Re_Ti in rutile TiO2 (charge 0, spin 3/2, about D2h symmetry, nucleus: O with 2 Ti at 1.95 Å and 1 Re at 2.00 Å, 2.0 Å from the atom with the most spin, mean of 4 alike) was studied in PBEsol on HSE06 geometries (remark: the sign means little, as η is near 1), where its CQ(¹⁷O) equals 1.95 MHz. Ar trapped at a vacancy of Si in Ti5Si3 in P63/mcm (Ar next to 8 Ti) was studied in r²SCAN (remark: rough, from a coarse k-mesh), where its trace of the relaxation volume tensor equals 7.3 Å³.